DFT results

compound & method & remark & log10 of the thermal desorption rate constant k_des in s⁻¹ at 200 °C & log10 of the thermal desorption rate constant k_des in s⁻¹ at 300 °C & log10 of the thermal desorption rate constant k_des in s⁻¹ at 400 °C \\
\hline
MoF3 adsorbed on Mo(111) & detailed balance with unit sticking on optB88-vdW//rev-vdW-DF2 & the same calculation in rev-vdW-DF2 missed its lab check on binding energies & -45.6 & -34.5 & -26.7 \\
Rh(CH2CHCH2)(CO)2 on the (211) surface of rhodium & detailed balance with unit sticking on rev-vdW-DF2 & this method missed its lab check on binding energies & -27.2 & -19.3 & -13.7 \\
MoBr3 adsorbate on the silicon-terminated (112) face of tetragonal-phase MoSi2 & detailed balance with unit sticking on optB88-vdW//rev-vdW-DF2 & the same calculation in rev-vdW-DF2 missed its lab check on binding energies & -33.6 & -24.5 & -18.2 \\
CH3CH(CH3)CH(CH3)CH3 on the (10-11) surface of ruthenium & detailed balance with unit sticking on optB88-vdW//rev-vdW-DF2 & the same calculation in rev-vdW-DF2 missed its lab check on binding energies & 6.7 & 8.3 & 9.4 \\
C2H4 adsorbed on Si-terminated C54-TiSi2(111) & detailed balance with unit sticking on optB88-vdW//rev-vdW-DF2 & the same calculation in rev-vdW-DF2 missed its lab check on binding energies & 9.3 & 10.6 & 11.5 \\